Relaxed structures from a DFT study of Be on Si's site at the 90° Shockley partial in Si (Fd-3m)

They can include metastable forms and reference structures, such as a clean host or a free molecule. Learned potentials proposed many of the starting structures, and made any amorphous part.

The defect in the dipole's cell (BeSi575, charge -2), relaxed in r2SCAN:
576
Lattice="18.8433 -18.9121 -0.0004 21.0148 18.9121 -0.0003 0 0 15.3992" pbc="T T T"
Si 16.469 -12.982 0.037
Si 23.086 -12.992 0.046
Si 18.68 -12.196 0.035
Si 25.257 -12.155 0.041
Si 11.933 -9.844 0.026
Si 18.644 -9.836 -0.001
Si 7.471 -6.657 0.047
Si 9.701 -5.785 0.045
Si 30.753 3.387 0.045
Si 30.731 5.799 0.034
Si 32.958 6.671 0.039
Si 26.262 9.039 0.005
Si 21.787 9.846 0.002
Si 28.496 9.857 0.028
Si 15.155 12.186 0.023
Si 21.748 12.207 0.032
Si 17.337 13.002 0.025
Si 23.964 12.994 0.043
Si 21.009 -16.153 0.093
Si 16.572 -15.341 0.069
Si 9.69 -3.369 0.068
Si 31.798 -2.889 0.071
Si 5.061 -2.75 0.102
Si 37.996 -0.388 0.129
Si 35.382 2.77 0.072
Si 8.65 2.9 0.13
Si 4.342 3.567 0.099
Si 17.238 15.352 0.069
Si 23.864 15.355 0.081
Si 19.417 16.159 0.075
Si 2.477 0.4 0.177
Si 35.769 0.419 0.153
Si 4.735 -0.394 0.253
Si 31.399 -0.608 0.426
Si 9.088 0.621 0.534
Si 11.357 0.633 1.431
Si 29.228 -0.508 1.49
Si 15.745 -0.389 1.7
Si 13.146 -3.468 1.828
Si 19.906 -3.535 1.846
Si 26.45 -3.547 1.849
Si 28.659 -2.791 1.774
Si 15.446 -2.735 1.828
Si 18.01 0.397 1.773
Si 18.296 2.747 1.829
Si 11.778 2.915 1.789
Si 20.539 3.543 1.849
Si 13.992 3.606 1.81
Si 14.052 5.946 1.846
Si 15.302 -9.827 1.926
Si 21.949 -9.843 1.924
Si 28.519 -9.79 1.87
Si 17.53 -9.047 1.918
Si 24.145 -9.03 1.915
Si 17.561 -6.684 1.881
Si 24.169 -6.685 1.884
Si 30.717 -6.746 1.864
Si 19.793 -5.897 1.879
Si 26.374 -5.892 1.862
Si 13.083 -5.847 1.88
Si 22.146 -2.739 1.851
Si 22.566 -0.402 1.865
Si 24.923 0.332 1.934
Si 25.076 2.701 1.896
Si 27.381 3.429 1.899
Si 27.373 5.819 1.897
Si 20.64 5.904 1.877
Si 16.259 6.713 1.871
Si 22.878 6.685 1.893
Si 9.688 6.806 1.864
Si 16.275 9.059 1.904
Si 22.902 9.052 1.921
Si 11.895 9.843 1.867
Si 25.134 9.839 1.929
Si 18.475 9.857 1.915
Si 17.697 -16.142 2.008
Si 19.894 -15.351 2.01
Si 13.114 -12.997 1.966
Si 19.789 -12.994 1.968
Si 15.334 -12.196 1.956
Si 21.986 -12.198 1.965
Si 10.819 -9.017 1.953
Si 10.826 -6.615 1.957
Si 6.315 -5.889 1.978
Si 32.903 -5.949 1.953
Si 32.829 -3.617 2.02
Si 6.24 -3.516 2.015
Si 34.98 -2.755 1.995
Si 8.46 -2.648 2.029
Si 32.003 2.681 1.987
Si 5.44 2.768 2.035
Si 34.205 3.545 1.984
Si 7.569 3.663 2.042
Si 7.51 5.994 1.972
Si 29.618 6.635 1.955
Si 29.616 9.035 1.95
Si 18.432 12.212 1.95
Si 25.103 12.211 1.962
Si 20.633 13.003 1.962
Si 20.527 15.36 2.001
Si 22.726 16.15 2.014
Si 1.408 -0.4 2.098
Si 34.746 -0.392 2.083
Si 39.014 0.408 2.084
Si 5.803 0.421 2.204
Si 32.537 0.357 2.207
Si 8.083 -0.31 2.392
Si 12.375 -0.3 3.425
Be 29.277 0.438 3.505
Si 14.67 0.412 3.601
Si 29.598 -3.661 3.738
Si 12.021 -2.642 3.745
Si 19.087 -0.398 3.699
Si 21.345 0.401 3.714
Si 15.002 2.756 3.725
Si 10.776 3.764 3.739
Si 18.628 -9.853 3.85
Si 25.225 -9.822 3.845
Si 20.838 -9.069 3.845
Si 14.184 -9.024 3.847
Si 27.421 -9.038 3.796
Si 14.204 -6.65 3.81
Si 20.857 -6.718 3.81
Si 27.417 -6.717 3.787
Si 29.621 -5.979 3.775
Si 16.455 -5.891 3.801
Si 23.063 -5.935 3.808
Si 23.138 -3.596 3.782
Si 16.551 -3.53 3.759
Si 25.341 -2.856 3.795
Si 18.81 -2.748 3.764
Si 28.604 2.574 3.758
Si 21.632 2.752 3.768
Si 17.227 3.543 3.754
Si 23.904 3.523 3.779
Si 17.327 5.901 3.79
Si 23.99 5.89 3.81
Si 10.781 6.069 3.777
Si 19.545 6.697 3.804
Si 26.245 6.659 3.808
Si 12.997 6.755 3.774
Si 26.261 9.043 3.847
Si 12.994 9.078 3.789
Si 19.57 9.057 3.835
Si 21.788 9.845 3.848
Si 15.191 9.853 3.831
Si 21.009 -16.153 3.945
Si 16.553 -15.353 3.926
Si 16.454 -12.993 3.89
Si 23.085 -12.993 3.896
Si 18.667 -12.211 3.888
Si 25.257 -12.156 3.89
Si 11.953 -9.816 3.876
Si 7.473 -6.658 3.897
Si 9.703 -5.786 3.895
Si 9.692 -3.37 3.917
Si 31.709 -2.742 3.898
Si 35.357 2.761 3.93
Si 30.795 3.473 3.883
Si 4.342 3.567 3.95
Si 30.784 5.851 3.879
Si 32.99 6.714 3.886
Si 28.497 9.854 3.876
Si 15.151 12.189 3.869
Si 21.749 12.207 3.881
Si 17.33 13.011 3.878
Si 23.966 12.994 3.892
Si 17.228 15.365 3.919
Si 23.865 15.355 3.932
Si 19.409 16.164 3.932
Si 5.062 -2.75 3.953
Si 25.804 -0.583 3.998
Si 31.282 -0.403 4.024
Si 37.941 -0.389 4.02
Si 2.48 0.401 4.031
Si 8.65 2.899 3.98
Si 4.737 -0.394 4.104
Si 35.683 0.403 4.059
Si 9.092 0.621 4.384
Si 28.04 -0.535 5.012
Si 11.361 0.633 5.279
Si 28.48 -2.808 5.588
Si 15.745 -0.391 5.551
Si 18.009 0.395 5.621
Si 11.78 2.914 5.638
Si 27.338 3.433 5.614
Si 28.517 -9.79 5.718
Si 30.715 -6.758 5.691
Si 17.548 -6.694 5.734
Si 24.123 -6.739 5.738
Si 26.325 -6.004 5.727
Si 13.081 -5.85 5.731
Si 19.776 -5.909 5.732
Si 26.359 -3.697 5.706
Si 13.145 -3.47 5.679
Si 19.875 -3.55 5.702
Si 22.101 -2.752 5.702
Si 15.445 -2.737 5.679
Si 22.313 -0.394 5.677
Si 24.528 0.383 5.689
Si 18.294 2.745 5.677
Si 25.001 2.714 5.694
Si 20.534 3.542 5.692
Si 13.994 3.604 5.658
Si 27.351 5.82 5.716
Si 14.054 5.945 5.694
Si 20.639 5.903 5.725
Si 16.261 6.711 5.718
Si 22.876 6.687 5.735
Si 9.687 6.805 5.714
Si 16.275 9.057 5.749
Si 11.896 9.834 5.709
Si 13.097 -13.01 5.818
Si 19.78 -13.005 5.819
Si 15.32 -12.208 5.812
Si 21.976 -12.215 5.816
Si 21.929 -9.867 5.776
Si 15.293 -9.837 5.778
Si 17.521 -9.057 5.771
Si 24.122 -9.069 5.769
Si 10.814 -9.023 5.802
Si 10.824 -6.62 5.809
Si 6.316 -5.889 5.827
Si 32.883 -5.922 5.776
Si 32.799 -3.576 5.801
Si 34.954 -2.745 5.843
Si 31.961 2.683 5.834
Si 34.181 3.529 5.848
Si 7.51 5.994 5.822
Si 29.606 6.623 5.788
Si 29.61 9.027 5.802
Si 22.902 9.053 5.768
Si 25.134 9.839 5.775
Si 18.475 9.857 5.763
Si 18.431 12.213 5.796
Si 25.104 12.211 5.81
Si 20.633 13.001 5.81
Si 20.525 15.358 5.849
Si 17.692 -16.147 5.859
Si 19.888 -15.358 5.862
Si 6.242 -3.516 5.865
Si 8.463 -2.648 5.878
Si 1.409 -0.402 5.949
Si 39.016 0.406 5.936
Si 5.442 2.768 5.885
Si 7.571 3.662 5.893
Si 22.725 16.149 5.863
Si 34.528 -0.406 5.971
Si 32.211 0.317 6.045
Si 5.807 0.42 6.054
Si 8.088 -0.31 6.242
Si 27.771 0.308 7.234
Si 12.377 -0.3 7.276
Si 29.576 -3.672 7.513
Si 14.671 0.411 7.453
Si 27.417 -6.747 7.645
Si 29.612 -5.993 7.588
Si 23.16 -3.552 7.632
Si 16.536 -3.541 7.615
Si 18.792 -2.755 7.624
Si 25.369 -2.765 7.605
Si 12.022 -2.642 7.596
Si 19.041 -0.401 7.578
Si 25.562 -0.404 7.603
Si 21.278 0.406 7.607
Si 28.349 2.626 7.584
Si 15.002 2.756 7.576
Si 21.614 2.754 7.62
Si 17.227 3.541 7.605
Si 23.887 3.53 7.616
Si 10.779 3.763 7.589
Si 17.327 5.899 7.638
Si 10.783 6.069 7.626
Si 26.239 6.658 7.645
Si 13 6.754 7.623
Si 12.995 9.077 7.634
Si 16.454 -12.994 7.741
Si 23.083 -12.997 7.747
Si 18.668 -12.209 7.739
Si 25.256 -12.163 7.743
Si 11.923 -9.856 7.726
Si 18.63 -9.849 7.702
Si 25.223 -9.831 7.697
Si 14.161 -9.052 7.698
Si 20.842 -9.06 7.696
Si 27.423 -9.061 7.657
Si 7.472 -6.659 7.747
Si 14.188 -6.67 7.662
Si 20.864 -6.703 7.663
Si 16.44 -5.904 7.655
Si 23.072 -5.906 7.657
Si 9.702 -5.787 7.745
Si 30.704 3.356 7.73
Si 30.706 5.778 7.729
Si 23.981 5.895 7.658
Si 19.545 6.696 7.653
Si 32.939 6.655 7.737
Si 26.258 9.042 7.693
Si 19.57 9.056 7.683
Si 21.788 9.844 7.696
Si 15.188 9.862 7.67
Si 28.495 9.854 7.725
Si 15.143 12.203 7.696
Si 21.75 12.206 7.729
Si 17.327 13.011 7.722
Si 23.966 12.993 7.74
Si 21.009 -16.156 7.794
Si 16.552 -15.354 7.777
Si 9.693 -3.371 7.768
Si 31.726 -2.853 7.76
Si 5.063 -2.751 7.802
Si 37.911 -0.394 7.847
Si 35.354 2.759 7.778
Si 8.654 2.899 7.83
Si 4.341 3.563 7.8
Si 17.219 15.364 7.759
Si 23.867 15.354 7.78
Si 19.401 16.161 7.776
Si 2.483 0.399 7.879
Si 35.635 0.394 7.872
Si 4.74 -0.394 7.954
Si 31.249 -0.571 8.094
Si 9.097 0.621 8.234
Si 28.974 -0.606 9.003
Si 11.367 0.633 9.132
Si 15.73 -0.391 9.415
Si 30.712 -6.751 9.526
Si 26.41 -3.589 9.525
Si 13.141 -3.472 9.531
Si 28.619 -2.883 9.462
Si 15.439 -2.738 9.535
Si 22.341 -0.392 9.534
Si 17.985 0.399 9.496
Si 24.574 0.405 9.538
Si 18.288 2.747 9.532
Si 11.783 2.915 9.489
Si 20.529 3.546 9.549
Si 27.266 3.477 9.525
Si 13.998 3.604 9.51
Si 14.055 5.944 9.544
Si 15.288 -9.842 9.627
Si 21.943 -9.849 9.625
Si 28.522 -9.802 9.575
Si 17.518 -9.059 9.621
Si 24.138 -9.042 9.617
Si 17.547 -6.696 9.585
Si 24.154 -6.699 9.582
Si 32.897 -5.961 9.634
Si 13.078 -5.854 9.582
Si 19.777 -5.907 9.584
Si 26.358 -5.927 9.559
Si 19.878 -3.548 9.555
Si 22.107 -2.746 9.555
Si 24.96 2.745 9.557
Si 20.636 5.906 9.578
Si 27.332 5.856 9.58
Si 29.594 6.62 9.647
Si 16.262 6.712 9.565
Si 22.873 6.689 9.587
Si 9.691 6.796 9.567
Si 16.275 9.06 9.591
Si 22.9 9.054 9.618
Si 11.894 9.838 9.551
Si 25.133 9.837 9.624
Si 18.476 9.854 9.611
Si 18.431 12.21 9.641
Si 17.695 -16.145 9.706
Si 19.893 -15.354 9.71
Si 13.086 -13.021 9.666
Si 19.787 -12.998 9.668
Si 15.313 -12.213 9.659
Si 21.983 -12.203 9.665
Si 10.81 -9.028 9.653
Si 10.821 -6.623 9.658
Si 6.315 -5.889 9.676
Si 32.821 -3.628 9.674
Si 6.242 -3.517 9.714
Si 34.962 -2.755 9.693
Si 8.463 -2.649 9.728
Si 31.946 2.66 9.686
Si 5.444 2.766 9.734
Si 34.172 3.519 9.691
Si 7.572 3.66 9.742
Si 7.512 5.991 9.672
Si 29.606 9.027 9.652
Si 25.104 12.21 9.659
Si 20.633 12.998 9.658
Si 20.525 15.356 9.694
Si 22.724 16.147 9.709
Si 1.401 -0.404 9.787
Si 34.585 -0.407 9.834
Si 39.001 0.403 9.765
Si 5.813 0.42 9.9
Si 32.289 0.312 9.975
Si 8.091 -0.311 10.09
Si 12.376 -0.3 11.134
Si 28.036 0.313 11.069
Si 14.67 0.412 11.319
Si 29.635 -3.727 11.412
Si 12.02 -2.643 11.447
Si 19.065 -0.397 11.433
Si 25.746 -0.397 11.373
Si 28.395 2.65 11.434
Si 15.004 2.758 11.431
Si 10.778 3.761 11.441
Si 18.636 -9.843 11.55
Si 25.226 -9.824 11.545
Si 14.164 -9.049 11.548
Si 20.851 -9.05 11.544
Si 27.422 -9.044 11.499
Si 14.191 -6.667 11.512
Si 20.879 -6.691 11.51
Si 27.42 -6.724 11.484
Si 29.635 -6.033 11.458
Si 16.444 -5.901 11.506
Si 23.093 -5.888 11.504
Si 16.542 -3.537 11.467
Si 23.195 -3.532 11.474
Si 18.801 -2.751 11.477
Si 25.418 -2.743 11.452
Si 21.313 0.407 11.467
Si 21.611 2.757 11.479
Si 17.229 3.544 11.463
Si 23.876 3.543 11.492
Si 17.327 5.904 11.492
Si 23.974 5.905 11.517
Si 10.783 6.065 11.48
Si 19.548 6.694 11.51
Si 26.23 6.672 11.515
Si 12.998 6.757 11.47
Si 12.993 9.081 11.481
Si 19.57 9.054 11.535
Si 15.195 9.844 11.521
Si 21.014 -16.153 11.64
Si 16.555 -15.351 11.622
Si 16.456 -12.99 11.588
Si 23.087 -12.992 11.595
Si 18.671 -12.203 11.586
Si 25.259 -12.157 11.59
Si 11.926 -9.851 11.577
Si 7.471 -6.658 11.597
Si 9.701 -5.788 11.595
Si 9.691 -3.371 11.618
Si 31.771 -2.882 11.631
Si 5.062 -2.752 11.649
Si 35.357 2.758 11.625
Si 30.731 3.374 11.591
Si 4.345 3.567 11.647
Si 30.717 5.791 11.583
Si 32.948 6.661 11.588
Si 26.254 9.052 11.55
Si 21.79 9.838 11.551
Si 28.493 9.854 11.577
Si 15.157 12.176 11.552
Si 21.75 12.201 11.58
Si 17.333 13.005 11.571
Si 23.966 12.989 11.59
Si 17.229 15.358 11.61
Si 23.866 15.351 11.628
Si 19.41 16.159 11.623
Si 37.94 -0.393 11.697
Si 2.489 0.401 11.714
Si 35.678 0.398 11.734
Si 8.651 2.899 11.68
Si 4.742 -0.395 11.795
Si 31.328 -0.6 11.997
Si 9.089 0.621 12.085
Si 29.068 -0.596 12.935
Si 11.355 0.633 12.983
Si 28.654 -2.877 13.324
Si 15.753 -0.391 13.272
Si 11.779 2.914 13.34
Si 28.519 -9.79 13.422
Si 30.726 -6.768 13.4
Si 17.558 -6.688 13.433
Si 24.167 -6.689 13.432
Si 13.08 -5.851 13.432
Si 19.791 -5.897 13.431
Si 26.372 -5.915 13.409
Si 26.44 -3.576 13.379
Si 13.144 -3.469 13.381
Si 19.902 -3.537 13.4
Si 15.444 -2.736 13.385
Si 22.141 -2.734 13.4
Si 22.447 -0.387 13.365
Si 18.023 0.396 13.36
Si 24.723 0.395 13.357
Si 18.299 2.747 13.39
Si 24.997 2.743 13.406
Si 20.543 3.539 13.418
Si 27.298 3.475 13.388
Si 13.992 3.61 13.36
Si 20.641 5.901 13.436
Si 27.346 5.855 13.432
Si 14.051 5.952 13.395
Si 16.259 6.715 13.419
Si 9.687 6.805 13.415
Si 11.9 9.827 13.41
Si 13.096 -13.014 13.517
Si 19.793 -12.992 13.515
Si 15.322 -12.207 13.508
Si 21.988 -12.196 13.513
Si 15.295 -9.836 13.476
Si 21.95 -9.842 13.473
Si 17.526 -9.052 13.47
Si 10.813 -9.024 13.503
Si 24.145 -9.033 13.466
Si 10.823 -6.619 13.508
Si 32.914 -5.982 13.486
Si 6.313 -5.889 13.527
Si 32.859 -3.657 13.539
Si 34.987 -2.759 13.548
Si 31.969 2.659 13.546
Si 34.188 3.526 13.541
Si 7.51 5.994 13.522
Si 29.603 6.628 13.501
Si 22.88 6.679 13.458
Si 22.902 9.048 13.478
Si 29.61 9.032 13.502
Si 16.274 9.06 13.45
Si 25.133 9.837 13.484
Si 18.476 9.855 13.462
Si 18.433 12.209 13.493
Si 25.102 12.21 13.514
Si 20.634 12.998 13.507
Si 20.528 15.354 13.544
Si 17.705 -16.14 13.55
Si 19.9 -15.348 13.556
Si 6.239 -3.516 13.564
Si 8.459 -2.648 13.578
Si 1.426 -0.401 13.629
Si 39.045 0.413 13.603
Si 5.441 2.768 13.584
Si 7.569 3.662 13.592
Si 22.727 16.147 13.558
Si 34.638 -0.406 13.688
Si 32.362 0.315 13.85
Si 5.801 0.42 13.752
Si 8.082 -0.31 13.941
Si 12.37 -0.3 14.977
Si 28.15 0.301 15.003
Si 14.661 0.414 15.156
Si 27.422 -9.036 15.35
Si 27.424 -6.715 15.34
Si 29.638 -6.016 15.315
Si 29.645 -3.708 15.289
Si 16.553 -3.532 15.312
Si 23.216 -3.523 15.325
Si 18.816 -2.747 15.321
Si 25.442 -2.733 15.308
Si 12.019 -2.642 15.295
Si 19.138 -0.4 15.287
Si 25.848 -0.396 15.255
Si 21.43 0.387 15.334
Si 21.652 2.744 15.339
Si 28.427 2.65 15.299
Si 14.999 2.759 15.277
Si 17.224 3.546 15.309
Si 10.775 3.764 15.289
Si 17.325 5.904 15.341
Si 10.781 6.069 15.327
Si 12.997 6.759 15.326
Si 12.993 9.082 15.343
Si 25.228 -9.821 15.395
Si 14.171 -9.042 15.396
Si 20.857 -9.044 15.393
Si 14.197 -6.661 15.36
Si 20.889 -6.685 15.359
Si 16.451 -5.896 15.352
Si 23.103 -5.88 15.354
Si 23.93 3.5 15.371
Si 23.999 5.875 15.379
Si 19.544 6.699 15.358
Si 26.252 6.651 15.38
Si 19.569 9.059 15.386
Si 15.193 9.851 15.382
